First-principles data

Ge2W2Mo3N4Te6S2 (P3) | hybrid DFT (HSE06) | calculated electronic band gap 1.6 eV